DFT results

Fe3Ir3Pd (space group #63) by DFT-PBEsol → magnetization M 0.00 Bohr magnetons per atom
K2BaIrO4 (space group I-4m2), +2% biaxial strain in the (001) plane by AK13 → magnetization M 0.00 Bohr magnetons per atom
F6FeHf (space group #148) by vdW-DF-cx → magnetization M 0.50 Bohr magnetons per atom
CrFe2S4 (space group #8) by BEEF-vdW (remark: doubtful: the cells may be in different spin or electronic states, so their differences needn't come from the stated change) → magnetization M 1.13 Bohr magnetons per atom